| Crystal | System | Functional | Remark | Fermi-contact hyperfine coupling a for silicon-29 [MHz] | Anisotropic ²⁹Si hyperfine constant b (A∥ = a + 2b) [MHz] |
|---|---|---|---|---|---|
| 3C-silicon carbide | Ni-for-Si substitution (Ni_Si), 3C polytype, charge +1, spin 1/2, about C3v symmetry, nucleus: Si with 4 C at 1.87 to 1.89 Å, 3.13 Å from the atom with the most spin, mean of 3 alike | r2SCAN on HSE06 geometries | the isotropic part lacks core polarization | -12.2 | -2.06 |